a fit to the RPA's screening (on r2SCAN's bands) gives InSbS3 (Cmc21, #36) a range-separation parameter of 1.24 Å⁻¹.
a fit to the RPA's screening (on r2SCAN's bands) gives Ag2HgGeSe2S2 (Pc, #7) a range-separation parameter of 1.21 Å⁻¹.